Calculated properties

crystal & space group & system & theory & result \\
\hline
Mg₁₀Zn₃Ga₃ & P6̄2m, #189 & neutral Zn vacancy defect, supercell of 32 atoms & DFT-PBEsol & average DOS within approximately ±0.4 eV of the Fermi level 0.380 states/eV per atom \\
GaBSb₂ & R3m, #160 & neutral Sb vacancy defect (next to 1 B and 3 Ga), supercell of 28 atoms & TPSS & average DOS within approximately ±0.4 eV of the Fermi level 0.199 states/eV per atom \\
Ti5GeSb2 & C2/c & - & DFT (LDA) & average DOS within approximately ±0.4 eV of the Fermi level 0.916 states/eV per atom \\
Pb8S5SeTe2 & P2/m & neutral Pb-on-S antisite (site 3 of 3), 32-atom cell & DFT-r2SCAN & mean outward NN displacement Δr around the defect 0.133 Å; maximum host-atom displacement 0.267 Å \\